Calculated properties

Task: estimate the r²SCAN with spin–orbit coupling result for Fe2Ni6Au (C2/m).
Answer: Fe orbital magnetic moment (spin quantization axis along [−0.59 0 1]) 0.052 μ_B, Au orbital magnetic moment (spin quantization axis along [−0.59 0 1]) 0.034 μ_B and Fe orbital moment for magnetization along the b axis 0.056 μ_B

Q: What does r²SCAN with spin–orbit coupling give for Rh2Pt6Cu intermetallic (C2/m)?
A: The Rh orbital magnetic moment (spin quantization axis along [0.04 0 1]) is 0.036 μ_B, the Cu orbital magnetic moment (spin quantization axis along [0.04 0 1]) is 0.000 μ_B, the Rh orbital magnetic moment (spin quantization axis along [1 0 0.29]) is 0.029 μ_B and the Cu orbital magnetic moment (spin quantization axis along [1 0 0.29]) is -0.002 μ_B.

Q: What does r²SCAN with spin–orbit coupling give for SrCrSn2F8 (strontium chromium tin fluoride) (Pmmm)?
A: The Cr orbital magnetic moment (spin quantization axis along c) is -0.011 μ_B.

Task: estimate the r²SCAN with spin–orbit coupling result for Fe3Pd3Pt2 intermetallic (Pmmm).
Answer: Pt orbital magnetic moment (spin quantization axis along c) 0.119 μ_B and Pt orbital moment for magnetization along the b axis 0.103 μ_B